Simulation summary

## amorphous InGaZnO4 of low density (5.53 g/cm³), In atom (bonded to 4 O at 2.03 to 2.08 Å), defect-free, quenched sample 6
r²SCAN results
remark: such values missed their lab check, which had only other elements; a learned potential made the glass
¹¹⁵In quadrupolar coupling constant C_Q: -188 MHz
EFG asymmetry parameter η: 0.70